Relaxed structures from a DFT study of the reaction Si2H5* → SiH(SiH3)* + H* (decomposition of an adsorbed fragment; the group's H moves to a surface Si atom that is three or more bonds from its site, and its Si atom bonds to a surface Si atom that is bonded to its site) at the two atoms of one dimer (Si-Si2H5 and Si-H) on otherwise clean Si0.5Ge0.5(001)-2×1, strained to the lattice of Si (−2.0%)

They can include metastable forms and reference structures, such as a clean host or a free molecule. Learned potentials proposed many of the starting structures, and made any amorphous part.

A slab (Ge55H38Si59), relaxed in r2SCAN+rVV10 with the first 64 atoms held:
152
Lattice="15.3748 0 0 0 15.3748 0 0 0 25" pbc="T T F"
H 1.922 0.803 6.033
H 5.766 0.766 6
H 9.609 0.803 6.033
H 13.453 0.766 6
H 1.922 3.04 6.033
H 9.609 3.04 6.033
H 5.766 3.078 6
H 13.453 3.078 6
H 1.922 4.647 6.033
H 5.766 4.647 6.033
H 9.609 4.61 6
H 13.453 4.61 6
H 1.922 6.884 6.033
H 5.766 6.884 6.033
H 9.609 6.922 6
H 13.453 6.922 6
H 1.922 8.453 6
H 5.766 8.453 6
H 9.609 8.453 6
H 13.453 8.491 6.033
H 13.453 10.728 6.033
H 1.922 10.765 6
H 5.766 10.765 6
H 9.609 10.765 6
H 1.922 12.335 6.033
H 5.766 12.335 6.033
H 9.609 12.297 6
H 13.453 12.335 6.033
H 1.922 14.571 6.033
H 5.766 14.571 6.033
H 9.609 14.609 6
H 13.453 14.571 6.033
Si 1.922 1.922 7.018
Ge 5.766 1.922 7.018
Si 9.609 1.922 7.018
Ge 13.453 1.922 7.018
Si 1.922 5.766 7.018
Si 5.766 5.766 7.018
Ge 9.609 5.766 7.018
Ge 13.453 5.766 7.018
Ge 1.922 9.609 7.018
Ge 5.766 9.609 7.018
Ge 9.609 9.609 7.018
Si 13.453 9.609 7.018
Si 1.922 13.453 7.018
Si 5.766 13.453 7.018
Ge 9.609 13.453 7.018
Si 13.453 13.453 7.018
Si 0 1.922 8.424
Ge 3.844 1.922 8.424
Si 7.687 1.922 8.424
Ge 11.531 1.922 8.424
Ge 0 5.766 8.424
Si 3.844 5.766 8.424
Ge 7.687 5.766 8.424
Ge 11.531 5.766 8.424
Ge 0 9.609 8.424
Si 3.844 9.609 8.424
Si 7.687 9.609 8.424
Si 11.531 9.609 8.424
Ge 0 13.453 8.424
Ge 3.844 13.453 8.424
Si 7.687 13.453 8.424
Si 11.531 13.453 8.424
Si 7.668 0.003 9.802
Si 15.312 0.029 9.816
Ge 7.669 3.814 9.827
Si 11.625 3.831 9.805
Ge 15.341 3.814 9.843
Si 3.888 3.86 9.778
Ge 3.823 7.695 9.81
Ge 7.663 7.716 9.84
Ge 11.564 7.736 9.826
Si 15.353 7.69 9.821
Ge 3.88 11.5 9.844
Si 7.698 11.525 9.783
Si 11.537 11.524 9.799
Si 15.353 11.532 9.822
Ge 3.838 0.001 9.882
Ge 11.524 15.35 9.878
Si 1.845 0.026 11.147
Ge 1.985 3.814 11.148
Ge 9.688 3.762 11.108
Si 1.873 7.714 11.144
Si 9.621 7.765 11.133
Si 1.9 11.511 11.119
Si 9.601 11.506 11.135
Si 9.537 0.003 11.204
Ge 5.795 -0.002 11.34
Si 13.456 0.004 11.304
Ge 5.732 3.816 11.297
Si 13.451 3.823 11.299
Ge 5.725 7.713 11.319
Ge 13.488 7.727 11.314
Ge 5.843 11.515 11.315
Ge 13.451 11.539 11.291
Ge 9.768 5.785 12.347
Si 1.912 1.893 12.523
Ge 1.95 5.788 12.544
Si 1.893 9.628 12.467
Si 9.583 9.615 12.545
Ge 1.899 13.446 12.497
Si 9.576 13.42 12.479
Si 9.533 1.916 12.579
Si 13.433 1.923 12.688
Ge 13.535 5.745 12.747
Ge 5.74 5.762 12.737
Si 13.481 13.483 12.72
Ge 5.758 9.606 12.848
Si 13.457 9.633 12.771
Ge 5.787 13.431 12.827
Ge 5.731 1.926 12.851
Ge 7.9 5.765 13.781
Ge 0.034 1.866 14.044
Ge 11.448 1.996 14.044
Ge 11.493 5.788 14.044
Si 0.09 9.541 14.005
Si 3.662 9.698 14.03
Ge 11.455 13.312 14.009
Si 3.676 1.99 14.079
Si 0.116 5.914 14.118
Ge 11.42 9.658 14.07
Si 3.735 13.27 14.086
Si 7.836 13.514 14.091
Si 0.039 13.568 14.075
Ge 7.772 1.893 14.238
Ge 3.802 5.632 14.231
Si 7.788 9.515 14.168
Si 0.96 3.89 14.846
Si 2.807 7.685 14.814
Si 0.939 11.56 14.782
Si 8.745 11.521 14.886
Ge 2.845 15.305 14.888
Ge 10.497 15.335 14.9
Si 10.824 3.911 15.315
Si 8.454 7.513 15.305
Si 10.836 7.69 15.284
Ge 8.397 4.031 15.416
Si 0.581 7.763 15.526
Si 8.231 15.307 15.625
Ge 3.21 11.477 15.664
Ge 11.03 11.519 15.701
Ge 0.465 15.37 15.693
Ge 3.217 3.735 15.751
H 11.459 3.88 16.665
H 11.385 7.681 16.672
H 6.208 5.888 16.905
Si 7.703 5.88 16.911
H 10.008 5.723 19.042
Si 8.543 5.953 19.096
H 8.286 7.288 19.696
H 7.916 4.902 19.939

A slab (Ge55H38Si59), relaxed in r2SCAN+rVV10 with the first 64 atoms held:
152
Lattice="15.3748 0 0 0 15.3748 0 0 0 25" pbc="T T F"
H 1.922 0.803 6.033
H 5.766 0.766 6
H 9.609 0.803 6.033
H 13.453 0.766 6
H 1.922 3.04 6.033
H 9.609 3.04 6.033
H 5.766 3.078 6
H 13.453 3.078 6
H 1.922 4.647 6.033
H 5.766 4.647 6.033
H 9.609 4.61 6
H 13.453 4.61 6
H 1.922 6.884 6.033
H 5.766 6.884 6.033
H 9.609 6.922 6
H 13.453 6.922 6
H 1.922 8.453 6
H 5.766 8.453 6
H 9.609 8.453 6
H 13.453 8.491 6.033
H 13.453 10.728 6.033
H 1.922 10.765 6
H 5.766 10.765 6
H 9.609 10.765 6
H 1.922 12.335 6.033
H 5.766 12.335 6.033
H 9.609 12.297 6
H 13.453 12.335 6.033
H 1.922 14.571 6.033
H 5.766 14.571 6.033
H 9.609 14.609 6
H 13.453 14.571 6.033
Si 1.922 1.922 7.018
Ge 5.766 1.922 7.018
Si 9.609 1.922 7.018
Ge 13.453 1.922 7.018
Si 1.922 5.766 7.018
Si 5.766 5.766 7.018
Ge 9.609 5.766 7.018
Ge 13.453 5.766 7.018
Ge 1.922 9.609 7.018
Ge 5.766 9.609 7.018
Ge 9.609 9.609 7.018
Si 13.453 9.609 7.018
Si 1.922 13.453 7.018
Si 5.766 13.453 7.018
Ge 9.609 13.453 7.018
Si 13.453 13.453 7.018
Si 0 1.922 8.424
Ge 3.844 1.922 8.424
Si 7.687 1.922 8.424
Ge 11.531 1.922 8.424
Ge 0 5.766 8.424
Si 3.844 5.766 8.424
Ge 7.687 5.766 8.424
Ge 11.531 5.766 8.424
Ge 0 9.609 8.424
Si 3.844 9.609 8.424
Si 7.687 9.609 8.424
Si 11.531 9.609 8.424
Ge 0 13.453 8.424
Ge 3.844 13.453 8.424
Si 7.687 13.453 8.424
Si 11.531 13.453 8.424
Si 15.313 0.03 9.815
Ge 7.675 3.818 9.843
Ge 15.322 3.816 9.849
Si 3.898 3.872 9.798
Si 11.583 3.853 9.849
Ge 3.825 7.682 9.812
Ge 7.661 7.711 9.838
Ge 11.558 7.704 9.828
Si 15.353 7.682 9.819
Ge 3.88 11.509 9.83
Si 7.698 11.531 9.766
Si 11.574 11.544 9.761
Si 15.373 11.536 9.81
Si 7.667 15.373 9.799
Ge 11.525 15.338 9.875
Ge 3.838 15.37 9.881
Si 9.641 11.56 11.047
Si 1.845 0.032 11.146
Ge 1.975 3.815 11.145
Si 1.872 7.713 11.14
Si 9.613 7.686 11.135
Si 1.91 11.517 11.113
Ge 9.645 3.825 11.214
Si 9.538 15.327 11.195
Si 13.456 0.011 11.301
Si 13.431 3.835 11.322
Ge 5.757 3.85 11.338
Ge 5.729 7.684 11.323
Ge 13.488 7.698 11.311
Ge 5.833 11.542 11.286
Ge 13.474 11.553 11.261
Ge 5.796 15.355 11.339
Si 9.697 9.64 12.323
Si 1.919 1.897 12.525
Si 9.583 1.861 12.541
Ge 1.911 5.788 12.54
Si 1.921 9.631 12.454
Si 9.518 13.382 12.509
Ge 1.893 13.45 12.49
Ge 9.603 5.821 12.601
Si 13.429 1.922 12.699
Si 13.531 9.638 12.703
Si 13.493 13.483 12.703
Ge 5.715 1.917 12.825
Ge 13.467 5.748 12.806
Ge 5.764 5.783 12.848
Ge 5.753 9.618 12.765
Ge 5.808 13.425 12.855
Si 7.918 9.635 13.765
Ge 11.486 9.589 13.908
Ge 0.038 1.881 14.04
Si 0.122 9.552 13.988
Si 3.69 9.709 14.012
Ge 11.445 13.405 13.955
Ge 7.78 1.777 14.14
Si 3.681 2.001 14.088
Ge 11.458 2.062 14.08
Si 0.088 5.928 14.129
Si 3.733 13.283 14.069
Si 0.038 13.584 14.076
Ge 3.751 5.644 14.222
Ge 11.437 5.729 14.184
Si 7.831 13.425 14.189
Ge 7.754 5.924 14.293
Si 2.807 7.713 14.818
Si 0.946 11.577 14.768
Ge 10.493 0.017 14.918
Si 0.95 3.907 14.851
Ge 2.85 15.314 14.886
Ge 8.755 3.832 15.034
Si 10.878 7.762 15.284
Si 8.503 8 15.331
Si 8.37 11.352 15.275
Ge 10.804 11.467 15.269
Si 0.578 7.786 15.526
Ge 3.218 11.489 15.636
Si 8.219 15.281 15.638
Ge 0.471 0.012 15.691
Si 11.057 3.849 15.66
Ge 3.207 3.75 15.756
H 11.444 7.916 16.656
H 4.823 8.796 16.679
H 11.432 11.467 16.67
Si 7.874 9.676 16.941
Si 5.724 9.26 17.769
H 8.768 9.736 18.137
H 5.119 10.425 18.46
H 5.876 8.141 18.737

A slab (Ge55H40Si59), relaxed in r2SCAN+rVV10 with the first 64 atoms held:
154
Lattice="15.3748 0 0 0 15.3748 0 0 0 25" pbc="T T F"
H 1.922 0.803 6.033
H 5.766 0.766 6
H 9.609 0.803 6.033
H 13.453 0.766 6
H 1.922 3.04 6.033
H 9.609 3.04 6.033
H 5.766 3.078 6
H 13.453 3.078 6
H 1.922 4.647 6.033
H 5.766 4.647 6.033
H 9.609 4.61 6
H 13.453 4.61 6
H 1.922 6.884 6.033
H 5.766 6.884 6.033
H 9.609 6.921 6
H 13.453 6.921 6
H 1.922 8.453 6
H 5.766 8.453 6
H 9.609 8.453 6
H 13.453 8.491 6.033
H 13.453 10.728 6.033
H 1.922 10.765 6
H 5.766 10.765 6
H 9.609 10.765 6
H 1.922 12.335 6.033
H 5.766 12.335 6.033
H 9.609 12.297 6
H 13.453 12.335 6.033
H 1.922 14.571 6.033
H 5.766 14.571 6.033
H 9.609 14.609 6
H 13.453 14.571 6.033
Si 1.922 1.922 7.018
Ge 5.766 1.922 7.018
Si 9.609 1.922 7.018
Ge 13.453 1.922 7.018
Si 1.922 5.766 7.018
Si 5.766 5.766 7.018
Ge 9.609 5.766 7.018
Ge 13.453 5.766 7.018
Ge 1.922 9.609 7.018
Ge 5.766 9.609 7.018
Ge 9.609 9.609 7.018
Si 13.453 9.609 7.018
Si 1.922 13.453 7.018
Si 5.766 13.453 7.018
Ge 9.609 13.453 7.018
Si 13.453 13.453 7.018
Si 0 1.922 8.424
Ge 3.844 1.922 8.424
Si 7.687 1.922 8.424
Ge 11.531 1.922 8.424
Ge 0 5.766 8.424
Si 3.844 5.766 8.424
Ge 7.687 5.766 8.424
Ge 11.531 5.766 8.424
Ge 0 9.609 8.424
Si 3.844 9.609 8.424
Si 7.687 9.609 8.424
Si 11.531 9.609 8.424
Ge 0 13.453 8.424
Ge 3.844 13.453 8.424
Si 7.687 13.453 8.424
Si 11.531 13.453 8.424
Si 15.316 0.027 9.813
Ge 7.663 3.819 9.838
Ge 15.317 3.816 9.85
Si 3.892 3.87 9.795
Si 11.574 3.853 9.843
Ge 3.831 7.682 9.811
Ge 7.671 7.709 9.843
Ge 11.564 7.704 9.825
Si 15.361 7.684 9.818
Si -0.001 11.535 9.816
Ge 3.879 11.509 9.828
Si 7.7 11.531 9.766
Si 11.577 11.544 9.76
Si 7.668 15.373 9.802
Ge 11.523 15.338 9.875
Ge 3.839 15.37 9.881
Si 9.646 11.567 11.046
Si 1.845 0.027 11.147
Ge 1.969 3.812 11.144
Si 1.879 7.714 11.142
Si 9.63 7.684 11.142
Si 1.914 11.512 11.121
Ge 9.634 3.84 11.199
Si 9.54 15.34 11.201
Si 13.457 0.004 11.295
Ge 5.744 3.844 11.335
Si 13.419 3.835 11.317
Ge 5.733 7.679 11.324
Ge 13.493 7.704 11.304
Ge 5.831 11.54 11.283
Ge 13.472 11.551 11.268
Ge 5.795 15.357 11.34
Si 9.709 9.644 12.317
Si 1.912 1.894 12.523
Si 9.548 1.888 12.525
Ge 1.906 5.786 12.537
Si 1.932 9.626 12.468
Ge 1.897 13.447 12.498
Si 9.52 13.39 12.511
Ge 9.574 5.823 12.594
Si 13.433 1.916 12.683
Si 13.529 9.634 12.712
Si 13.491 13.482 12.711
Ge 5.718 1.913 12.828
Ge 5.76 5.775 12.842
Ge 13.469 5.754 12.792
Ge 5.757 9.618 12.761
Ge 5.801 13.423 12.851
Si 7.925 9.634 13.746
Ge 11.48 9.588 13.92
Ge 0.031 1.874 14.039
Ge 11.442 1.982 14.021
Si 0.125 9.552 13.991
Si 3.706 9.696 14.034
Ge 11.444 13.394 13.971
Ge 7.788 1.84 14.133
Si 3.676 1.989 14.08
Ge 11.431 5.801 14.148
Si 0.083 5.927 14.126
Si 3.736 13.27 14.082
Si 0.039 13.579 14.081
Ge 3.749 5.628 14.217
Si 7.825 13.418 14.179
Ge 7.762 5.869 14.251
Si 0.942 3.902 14.845
Si 2.809 7.696 14.816
Si 0.955 11.574 14.777
Ge 2.848 15.303 14.889
Ge 10.438 15.358 14.922
Si 10.808 7.786 15.3
Si 8.42 7.968 15.309
Si 8.371 11.355 15.261
Ge 10.799 11.459 15.281
Ge 8.399 3.824 15.428
Si 10.828 3.852 15.355
Si 0.581 7.78 15.523
Si 8.173 15.301 15.603
Ge 0.466 0.008 15.694
Ge 3.196 3.736 15.75
Ge 3.225 11.478 15.661
H 11.447 3.763 16.708
H 11.393 7.913 16.668
H 6.127 9.649 16.71
H 11.432 11.462 16.68
Si 7.62 9.674 16.81
H 7.892 3.767 16.877
Si 8.271 9.694 19.058
H 9.754 9.671 19.132
H 7.772 10.917 19.738
H 7.737 8.494 19.753

A slab (Ge55H38Si59), relaxed in r2SCAN+rVV10 with the first 64 atoms held:
152
Lattice="15.3748 0 0 0 15.3748 0 0 0 25" pbc="T T F"
H 1.922 0.803 6.033
H 5.766 0.766 6
H 9.609 0.803 6.033
H 13.453 0.766 6
H 1.922 3.04 6.033
H 9.609 3.04 6.033
H 5.766 3.078 6
H 13.453 3.078 6
H 1.922 4.647 6.033
H 5.766 4.647 6.033
H 9.609 4.61 6
H 13.453 4.61 6
H 1.922 6.884 6.033
H 5.766 6.884 6.033
H 9.609 6.921 6
H 13.453 6.921 6
H 1.922 8.453 6
H 5.766 8.453 6
H 9.609 8.453 6
H 13.453 8.491 6.033
H 13.453 10.728 6.033
H 1.922 10.765 6
H 5.766 10.765 6
H 9.609 10.765 6
H 1.922 12.335 6.033
H 5.766 12.335 6.033
H 9.609 12.297 6
H 13.453 12.335 6.033
H 1.922 14.571 6.033
H 5.766 14.571 6.033
H 9.609 14.609 6
H 13.453 14.571 6.033
Si 1.922 1.922 7.018
Ge 5.766 1.922 7.018
Si 9.609 1.922 7.018
Ge 13.453 1.922 7.018
Si 1.922 5.766 7.018
Si 5.766 5.766 7.018
Ge 9.609 5.766 7.018
Ge 13.453 5.766 7.018
Ge 1.922 9.609 7.018
Ge 5.766 9.609 7.018
Ge 9.609 9.609 7.018
Si 13.453 9.609 7.018
Si 1.922 13.453 7.018
Si 5.766 13.453 7.018
Ge 9.609 13.453 7.018
Si 13.453 13.453 7.018
Si 0 1.922 8.424
Ge 3.844 1.922 8.424
Si 7.687 1.922 8.424
Ge 11.531 1.922 8.424
Ge 0 5.766 8.424
Si 3.844 5.766 8.424
Ge 7.687 5.766 8.424
Ge 11.531 5.766 8.424
Ge 0 9.609 8.424
Si 3.844 9.609 8.424
Si 7.687 9.609 8.424
Si 11.531 9.609 8.424
Ge 0 13.453 8.424
Ge 3.844 13.453 8.424
Si 7.687 13.453 8.424
Si 11.531 13.453 8.424
Si 15.316 0.027 9.811
Ge 7.661 3.819 9.839
Ge 15.317 3.817 9.849
Si 3.892 3.871 9.795
Si 11.573 3.853 9.845
Ge 3.829 7.681 9.809
Ge 7.67 7.71 9.843
Ge 11.565 7.704 9.825
Si 15.361 7.684 9.816
Si 0 11.535 9.815
Ge 3.879 11.509 9.828
Si 7.701 11.531 9.769
Si 11.578 11.544 9.76
Si 7.67 15.373 9.803
Ge 11.522 15.338 9.878
Ge 3.838 15.37 9.88
Si 9.649 11.569 11.049
Si 1.846 0.027 11.146
Ge 1.969 3.813 11.144
Si 1.879 7.714 11.141
Si 9.63 7.686 11.143
Si 1.914 11.511 11.12
Ge 9.631 3.837 11.202
Si 9.539 15.339 11.209
Si 13.459 0.004 11.292
Ge 5.744 3.844 11.336
Si 13.42 3.835 11.317
Ge 5.73 7.679 11.32
Ge 13.494 7.703 11.302
Ge 5.83 11.54 11.283
Ge 13.473 11.551 11.267
Ge 5.794 15.357 11.337
Si 9.707 9.649 12.32
Si 1.912 1.894 12.522
Si 9.555 1.891 12.537
Ge 1.904 5.787 12.537
Si 1.931 9.626 12.467
Ge 1.896 13.447 12.496
Si 9.515 13.385 12.521
Ge 9.58 5.817 12.596
Si 13.437 1.915 12.68
Si 13.531 9.634 12.71
Si 13.495 13.483 12.707
Ge 5.715 1.911 12.827
Ge 5.756 5.777 12.841
Ge 13.47 5.755 12.792
Ge 5.752 9.615 12.758
Ge 5.797 13.424 12.85
Si 7.918 9.633 13.743
Ge 11.489 9.587 13.925
Ge 0.032 1.873 14.039
Ge 11.453 1.984 14.028
Si 0.124 9.55 13.991
Si 3.704 9.695 14.034
Ge 11.455 13.39 13.973
Ge 7.778 1.832 14.141
Si 3.674 1.989 14.08
Si 0.083 5.926 14.126
Si 3.733 13.27 14.08
Si 0.04 13.578 14.079
Ge 3.746 5.629 14.217
Ge 11.436 5.799 14.151
Si 7.816 13.416 14.181
Ge 7.754 5.877 14.253
Si 0.941 3.901 14.846
Si 2.805 7.696 14.815
Si 0.952 11.573 14.777
Ge 2.845 15.303 14.889
Ge 10.449 15.357 14.914
Si 10.809 7.784 15.299
Si 8.422 7.972 15.307
Si 8.345 11.353 15.259
Ge 10.793 11.461 15.294
Ge 8.387 3.827 15.442
Si 10.829 3.852 15.357
Si 0.577 7.779 15.525
Si 8.182 15.294 15.598
Ge 0.463 0.007 15.694
Ge 3.196 3.736 15.749
Ge 3.223 11.479 15.659
H 11.453 3.766 16.709
H 11.39 7.904 16.668
H 6.137 9.629 16.781
Si 7.632 9.671 16.822
Si 8.399 9.723 19.031
H 9.884 9.756 19.013
H 7.899 10.935 19.729
H 7.954 8.513 19.769
